Within HSE, RbBaPaO$_{4}$ (space group I4mm) is found to have a calculated direct band gap of 5.21 eV, a calculated E$_{gap}$ with SO coupling of 4.77 eV and a calculated smallest direct gap including spin–orbit coupling (SOC) of 4.82 eV. Rb$_{3}$Pb$_{2}$PaO$_{6}$ (space group P$\bar{3}$m1) was studied in HSE, where its calculated direct band gap equals 3.92 eV, its calculated E$_{gap}$ with SO coupling equals 3.68 eV and its calculated smallest direct gap including spin–orbit coupling (SOC) equals 3.83 eV. Within r²SCAN, Sc$_{2}$ZrSn (space group P4/mmm) is found to have a bulk modulus B of 78 GPa. Within r2SCAN+rVV10, AgHg$_{2}$PaI$_{6}$ (space group P$\bar{3}$m1) is found to have an E$_{f}$ of -0.63 eV/atom. LiSrLaO$_{3}$ (space group Pnma) was studied in r²SCAN, where its b-axis electron effective mass equals 0.90 mₑ, its electron effective mass along the c axis equals 1.4 mₑ and its electron effective mass m$_{e}$* along the a direction equals 1.7 mₑ. Within r²SCAN, Ir$_{2}$FeAl (space group Fm$\bar{3}$m) is found to have a N(E$_{F}$) including spin-orbit coupling of 0.52 per eV per atom and a cohesive energy with SOC of 5.84 eV/atom. Within r2SCAN+rVV10, K$_{3}$Y$_{3}$HfSe$_{8}$ (space group R$\bar{3}$m) is found to have a principal component of the electric field gradient at the potassium site of -1.65 ×10²¹ V/m², a quadrupole asymmetry parameter for potassium of 0.21, a magnitude of the K quadrupole coupling constant of 2.40 MHz, a highest-frequency K NQR line of 1.21 MHz, a principal component of the electric field gradient at the yttrium site of 1.72 ×10²¹ V/m² and a quadrupole asymmetry parameter for yttrium of 0.27. Within r2SCAN+rVV10, InF (indium monofluoride) (space group P4/nmm) is found to have a small-sphere absorption in water over the 400–700 nm range of 9.5 μm²/μm³ and a small-sphere absorption in water over the 700–1350 nm range of 0.53 μm²/μm³. Within r2SCAN with spin–orbit coupling, PbYGaCl$_{6}$ (space group P4$_{2}$nm) is found to have a valence-band spin splitting of 0.00 meV, a spin splitting Δ$_{CB}$ of 72 meV and a linear spin-splitting coefficient of the conduction band of 0.43 eV Å. K$_{3}$CaCr$_{2}$Cl$_{9}$ (space group P$\bar{3}$m1) was studied in r2SCAN+U+rVV10, where its Drude plasma frequency equals 0.32 eV, its rms Fermi velocity ⟨v_F²⟩^(1/2) equals 1.73 ×10⁵ m/s, its resistivity–mean free path product (ρλ) equals 861 ×10⁻¹⁶ Ω m², its minimum plasma energy ħω_p equals 0.10 eV, its maximum plasma energy ħω_p equals 0.38 eV and its resistivity scaling figure of merit ρλ for the best axis equals 599 ×10⁻¹⁶ Ω m². ordered Hg$_{0.5}$Cd$_{0.5}$S (space group I$\bar{4}$2d) was studied in r2SCAN+rVV10 shifted to the HSE06 gap, where its calculated absorption threshold measured from the band-gap energy equals 0.02 eV, its E$_{onset}$ (direct absorption, α = 10/μm) equals 2.49 eV, its α$_{direct}$ at λ = 589 nm equals 7.7 per μm and its maximum theoretical PV efficiency for a 0.5-micrometer-thick absorber (direct absorption only) equals 32.1 %. Within r²SCAN, Cu$_{3}$Ag (space group P$\bar{1}$) (remark: metallic, and in good metals electrons carry most of the heat) is found to have a Pugh's ratio B/G of 3.89, a speed of longitudinal sound waves of 4.45 km/s, a sound velocity v$_{T}$ (shear mode) of 1.95 km/s, a mean sound speed of 2.20 km/s, a Debye temperature θ$_{D}$ of 279 K and a κ$_{L}$,min of 0.84 W/m·K.